DFT results

Task: estimate the B2GP-PLYP-D3(BJ)//ωB97X-D3(BJ) result for gaseous Co(NH2)(iPr-amd)⁺ (quintet, cation of: amido(N,N'-diisopropylacetamidinato)cobalt) (remark: the singlet is spin-contaminated, so the true gap may differ much; a ground state's spin is unsure).
Answer: singlet–quintet electronic energy gap, E(singlet) − E(quintet) 0.70 eV

Task: estimate the ωB97M-V//ωB97X-D3(BJ) result for gaseous MoCl(NCMe)⁻ (quintet, rearranged, anion of: (acetonitrile)chloromolybdenum) (remark: the singlet is spin-contaminated, so the true gap may differ much).
Answer: singlet–quintet electronic energy gap, E(singlet) − E(quintet) 0.58 eV